Computed values

crystal  space group  system  theory  remark  result
Al4SbAs3  P-43m  -  PBE0  -  calculated E_g (direct) 2.148 eV
AlIn4P2Sb3  R3m  -  DFT (PBE)  doubtful  density of states N(E) averaged over approximately E_F ± 0.2 eV 0.045 states/eV per atom
FeSbI  Pmn2_1  -  SevenNet-0 (machine-learned potential)  doubtful: it relaxed to a cell whose proportions differ from the given one's by over 8%; without LO-TO splitting  highest optical phonon frequency at Γ 236 cm-1
2H beta-gallium monoselenide  -  -0.8% biaxial strain in the (0001) plane  PBE+D3(BJ)  -  relative change in the (0001) interplanar spacing 0.415 %
SnInAg9Au  Pm  -  vdW-DF-cx  -  formation enthalpy -0.03 eV atom⁻¹
AuLiSb  P4/nmm  -2% biaxial strain in the (100) plane  DFT (PBEsol)  -  density of states N(E) averaged over approximately E_F ± 0.2 eV 0.468 states/eV per atom; total energy per atom referenced to zero strain 4.597 meV per atom; average in-plane stress (σ_xx + σ_yy)/2 (tensile > 0) -1.660 GPa
In2CdSiO6  P-6m2  -  SevenNet-l3i5 (machine-learned potential)  -  volume per atom 13.2 Å³ per atom
Al2NP  P3m1  +4.5% shear strain between [0001] and [1-100]  r2SCAN+D3(BJ)  -  total energy per atom referenced to zero strain 5.176 meV per atom; shear stress τ 2.455 GPa